Simulation summary

diamond cubic Si (Fd-3m, #227), substitutional antimony dopant adjacent to the hydrogen interstitial, q = 0, C3v
functional: HSE06 at r2SCAN's lattice
H–Si bond length at the defect (64-site supercell, single k-point): 1.564 Å